CsAu3S2 in No. 164, carriers: holes by full matrix elements in PBEsol, on HSE06's bands => full-matrix-element hole mobility 43 cm²/Vs
YHSe in P-6m2, carriers: holes by full matrix elements in PBEsol, on HSE06's bands => full-matrix-element hole mobility 360 cm²/Vs
antifluorite Na2S in Fm-3m, carriers: holes by full matrix elements in PBEsol, on HSE06's bands => full-matrix-element hole mobility 2 cm²/Vs
inverse perovskite LiBaH3, carriers: holes by full matrix elements in PBEsol, on HSE06's bands => full-matrix-element hole mobility 510 cm²/Vs
Rb2PtSe2 in Immm, carriers: holes by full matrix elements in PBEsol, on HSE06's bands => full-matrix-element hole mobility 8 cm²/Vs
NaH in No. 194, carriers: holes by full matrix elements in PBEsol, on HSE06's bands => full-matrix-element hole mobility 53 cm²/Vs
CsCl-type TlI by full matrix elements in PBEsol, on HSE06's bands => full-matrix-element hole mobility 39 cm²/Vs
LiRhSeS in No. 156, carriers: holes by full matrix elements in PBEsol, on HSE06's bands => full-matrix-element hole mobility 79 cm²/Vs
zinc blende ZnS in No. 216, carriers: holes by full matrix elements in PBEsol, on HSE06's bands => full-matrix-element hole mobility 48 cm²/Vs
wurtzite BeO in No. 186, carriers: holes by full matrix elements in PBEsol, on HSE06's bands => full-matrix-element hole mobility 90 cm²/Vs
PbAu2Cl8 in No. 97 by full matrix elements in PBEsol, on HSE06's bands => full-matrix-element hole mobility 2 cm²/Vs
LuHSe in P-6m2, carriers: holes by full matrix elements in PBEsol, on HSE06's bands => full-matrix-element hole mobility 290 cm²/Vs